Computed values

- slab model of the monoclinic Hf0.5Zr0.5O2 (111) surface (P21/c, free-standing, 5 cation layers), ordering: alternating Hf/Zr planes, surface substitution: O → 2 F, substitutions per face per cell: 4, cell area: 49 Å²: r2SCAN+rVV10 (remark: not checked against measurements) mean bond length of F bound to 1 cation (at the face with the lower vacuum level) 1.90 Å, mean Bader charge of F bound to 1 cation (at the face with the lower vacuum level) -0.66 e, average M–F_2c bond length at the lower-vacuum-level surface 2.15 Å, average Bader charge of 2-fold cation-coordinated fluorine at the lower-vacuum-level surface -0.73 e, average M–F_3c bond length at the lower-vacuum-level surface 2.20 Å, average Bader charge of 3-fold cation-coordinated fluorine at the lower-vacuum-level surface -0.77 e
- free-standing ZrO2 slab (parent phase: tetragonal P42/nmc, orientation: (100), cation layers: 8), top and bottom surfaces each with 3 HF added per 37 Å², Miller indices of the 3.6 × 3.6 × 5.2 Å cell: r2SCAN+rVV10 (remark: not checked against measurements; it may have no barrier to the lower form; sensitive to the arrangement of H; only metastable) mean bond length of F bound to 1 cation (at the face with the lower vacuum level) 2.01 Å, mean Bader charge of F bound to 1 cation (at the face with the lower vacuum level) -0.75 e, average M–F_2c bond length at the lower-vacuum-level surface 2.17 Å, average Bader charge of 2-fold cation-coordinated fluorine at the lower-vacuum-level surface -0.80 e, average M–O_3c bond length at the lower-vacuum-level surface 2.08 Å, average Bader charge of 3-fold cation-coordinated oxygen at the lower-vacuum-level surface -1.30 e